Crystal & Symmetry & System & Functional & Walk-off angle along the optimal phase-matching direction at 1064 nm [°] & Δn at 1064 nm & Shortest phase-matched second-harmonic wavelength [nm] \\
\hline
Li$_{4}$O$_{9}$Sc$_{2}$Si$_{2}$ & P1, triclinic & wavelength: 1064 & crystal optics for second-harmonic generation (r2SCAN's bands, shifted to HSE06's gap) & 1.4 & 0.051 & 311 \\
Bi$_{3}$F$_{16}$Li$_{2}$Tl & P-4, tetragonal & wavelength: 1064 & crystal optics for second-harmonic generation (r2SCAN's bands, shifted to HSE06's gap) & 3.5 & 0.102 & 429 \\
Si2B3O4N3 & Cm & wavelength: 1064 & crystal optics for second-harmonic generation (r2SCAN's bands, shifted to HSE06's gap) & 4.8 & 0.246 & 225 \\
Pb$_{2}$ZrTiO$_{6}$ (lead zirconate titanate 50/50) & R3, rhombohedral & wavelength: 1064 & crystal optics for second-harmonic generation (r2SCAN's bands, shifted to HSE06's gap) & 0.7 & 0.086 & 525 \\
PbThF6 & P-6m2 & wavelength: 1064 & crystal optics for second-harmonic generation (r2SCAN+rVV10's bands, shifted to HSE06's gap) & 0.7 & 0.023 & 450 \\
GaNHF & P3m1 & wavelength: 1064 & crystal optics for second-harmonic generation (r2SCAN+rVV10's bands, shifted to HSE06's gap) & 4.2 & 0.157 & 246 \\
PbTiO$_{3}$ (lead titanium oxide) & R3m, rhombohedral & wavelength: 1064 & crystal optics for second-harmonic generation (r2SCAN+rVV10's bands, shifted to HSE06's gap) & 3.0 & 0.134 & 458 \\
PON (phosphoryl nitride) & P3$_{2}$, trigonal & wavelength: 1064 & crystal optics for second-harmonic generation (r2SCAN's bands, shifted to HSE06's gap) & 0.7 & 0.027 & 450 \\